Compound & Symmetry & Theory & Result \\
\hline
KPbMnBr$_{6}$ & P$\bar{3}$1c, #163 & r²SCAN+U+rVV10 & N$_{v}$ at 300 K 8e+20 cm⁻³; splitting between the top valence band and the next same-spin band 0.00 eV; E$_{VBM}$ − E$_{VBM}$(opposite spin) 0.21 eV \\
ScAm3O6 & R-3 & r2SCAN & N$_{v}$ at 300 K 1e+21 cm⁻³; splitting between the top valence band and the next same-spin band 0.00 eV; E$_{VBM}$ − E$_{VBM}$(opposite spin) 2.70 eV \\
CaNi2O4 & Pbcm & r²SCAN+U & N$_{v}$ at 300 K 2.7e+19 cm⁻³; splitting between the top valence band and the next same-spin band 0.01 eV; E$_{VBM}$ − E$_{VBM}$(opposite spin) 0.29 eV \\
Li$_{4}$YNp$_{3}$S$_{8}$ & R$\bar{3}$m, #166 & r2SCAN & N$_{v}$ at 300 K 9.1e+19 cm⁻³; splitting between the top valence band and the next same-spin band 0.00 eV; E$_{VBM}$ − E$_{VBM}$(opposite spin) 2.19 eV \\
Na$_{3}$CrPu$_{2}$Se$_{6}$ & C2/m, #12 & r2SCAN & N$_{v}$ at 300 K 1.3e+19 cm⁻³; splitting between the top valence band and the next same-spin band 0.17 eV; E$_{VBM}$ − E$_{VBM}$(opposite spin) 1.26 eV \\
K$_{3}$CdPu$_{2}$O$_{9}$ & P$\bar{3}$m1, #164 & r2SCAN & N$_{v}$ at 300 K 2e+20 cm⁻³; splitting between the top valence band and the next same-spin band 0.79 eV; E$_{VBM}$ − E$_{VBM}$(opposite spin) 0.93 eV \\
Mn$_{5}$Ti(PO$_{4}$)$_{6}$ & P1, #1 & r²SCAN+U & N$_{v}$ at 300 K 8.8e+19 cm⁻³; splitting between the top valence band and the next same-spin band 0.24 eV; E$_{VBM}$ − E$_{VBM}$(opposite spin) 0.15 eV \\
CuGa2GeO6 & P1 & r2SCAN & N$_{v}$ at 300 K 2.5e+20 cm⁻³; splitting between the top valence band and the next same-spin band 1.02 eV; E$_{VBM}$ − E$_{VBM}$(opposite spin) 0.50 eV \\
RhSnF$_{6}$ & P$\bar{1}$, #2 & r2SCAN & N$_{v}$ at 300 K 1.6e+20 cm⁻³; splitting between the top valence band and the next same-spin band 0.43 eV; E$_{VBM}$ − E$_{VBM}$(opposite spin) 0.26 eV \\
MnC4H4O4·4H2O & P-1 & r²SCAN+U+rVV10 & N$_{v}$ at 300 K 3.4e+20 cm⁻³; splitting between the top valence band and the next same-spin band 0.17 eV; E$_{VBM}$ − E$_{VBM}$(opposite spin) 1.36 eV \\
Rb$_{3}$Eu(PO$_{4}$)$_{2}$ & P$\bar{3}$m1, #164 & r2SCAN & N$_{v}$ at 300 K 4.2e+20 cm⁻³; splitting between the top valence band and the next same-spin band 0.00 eV; E$_{VBM}$ − E$_{VBM}$(opposite spin) 0.20 eV \\
TlCuGaF$_{6}$ & C2, #5 & r2SCAN & N$_{v}$ at 300 K 1.6e+21 cm⁻³; splitting between the top valence band and the next same-spin band 0.77 eV; E$_{VBM}$ − E$_{VBM}$(opposite spin) 0.59 eV \\
K$_{3}$CmF$_{8}$ & I4/mmm, #139 & r2SCAN & N$_{v}$ at 300 K 6e+20 cm⁻³; splitting between the top valence band and the next same-spin band 0.00 eV; E$_{VBM}$ − E$_{VBM}$(opposite spin) 0.34 eV \\
Ta$_{3}$P$_{6}$TeO$_{24}$ & R3, #146 & r2SCAN & N$_{v}$ at 300 K 5.9e+20 cm⁻³ \\
KCaCrCl$_{6}$ & P$\bar{3}$1c, #163 & r²SCAN+U+rVV10 & N$_{v}$ at 300 K 6.8e+20 cm⁻³; splitting between the top valence band and the next same-spin band 0.00 eV; E$_{VBM}$ − E$_{VBM}$(opposite spin) 0.27 eV \\
Co$_{3}$OF$_{5}$ & P$\bar{1}$, #2 & r²SCAN+U & N$_{v}$ at 300 K 6.6e+20 cm⁻³; splitting between the top valence band and the next same-spin band 0.08 eV; E$_{VBM}$ − E$_{VBM}$(opposite spin) 0.11 eV \\
double perovskite Ca$_{2}$FeReO$_{6}$ & - & r²SCAN+U & N$_{v}$ at 300 K 1.2e+20 cm⁻³; splitting between the top valence band and the next same-spin band 0.00 eV; E$_{VBM}$ − E$_{VBM}$(opposite spin) 1.37 eV \\
Ba$_{3}$Cr$_{2}$SbO$_{9}$ & Ama2, #40 & r²SCAN+U & N$_{v}$ at 300 K 4.2e+20 cm⁻³; splitting between the top valence band and the next same-spin band 0.00 eV; E$_{VBM}$ − E$_{VBM}$(opposite spin) 0.83 eV \\
BaVSe3 & P21/m & r²SCAN+rVV10 & N$_{v}$ at 300 K 9.9e+20 cm⁻³; splitting between the top valence band and the next same-spin band 0.00 eV; E$_{VBM}$ − E$_{VBM}$(opposite spin) 0.13 eV \\
Rb2Pa2S5 & Cmce & r²SCAN+rVV10 & N$_{v}$ at 300 K 1.2e+20 cm⁻³; splitting between the top valence band and the next same-spin band 0.12 eV; E$_{VBM}$ − E$_{VBM}$(opposite spin) 1.70 eV \\
Cs$_{3}$AcU$_{2}$Se$_{6}$ & C2/m, #12 & r²SCAN+rVV10 & N$_{v}$ at 300 K 4.5e+20 cm⁻³; splitting between the top valence band and the next same-spin band 0.00 eV; E$_{VBM}$ − E$_{VBM}$(opposite spin) 2.29 eV \\
NaMgCrCl$_{6}$ & P$\bar{3}$1c, #163 & r²SCAN+U & N$_{v}$ at 300 K 5.3e+20 cm⁻³; splitting between the top valence band and the next same-spin band 0.00 eV; E$_{VBM}$ − E$_{VBM}$(opposite spin) 0.29 eV \\
Ba$_{6}$P$_{2}$N & P2$_{1}$/c, #14 & r²SCAN+rVV10 & N$_{v}$ at 300 K 8e+19 cm⁻³; splitting between the top valence band and the next same-spin band 0.19 eV; E$_{VBM}$ − E$_{VBM}$(opposite spin) 0.24 eV \\
C$_{20}$H$_{16}$Br$_{2}$CuN$_{8}$O$_{8}$ & P$\bar{1}$, #2 & r²SCAN+rVV10 & N$_{v}$ at 300 K 3.5e+20 cm⁻³; splitting between the top valence band and the next same-spin band 0.15 eV; E$_{VBM}$ − E$_{VBM}$(opposite spin) 0.03 eV \\